Simulation summary

At the PBEsol level, the BaAl2Ge2 (101) surface in I4/mmm (slab thickness = 12.1 Å) shows a mean density of states in a window of roughly ±0.2 eV centred on EF of 0.281 states/eV per atom.